crystal & space group & system & functional & remark & S (600 K, doping 1e+18 cm⁻³) [μV/K] & S (600 K, doping 1e+19 cm⁻³) [μV/K] & S (600 K, doping 1e+20 cm⁻³) [μV/K] & S (600 K, doping 1e+21 cm⁻³) [μV/K] \\
\hline
SrCaP₂ & P6̄2m, hexagonal & valence-band holes & r2SCAN+SOC & The undoped crystal's own electrons and holes change the coefficient by 10 μV/K or more up to 10¹⁹ per cm³ at 900 K, and the second set's often at heavier doping and lower temperature too. Those values hang on the gap, and on giving electrons and holes the same relaxation time. r2SCAN usually makes a gap too narrow. HSE06 gives these bands a gap of 1.11 eV & 567 & 379 & 194 & 63 \\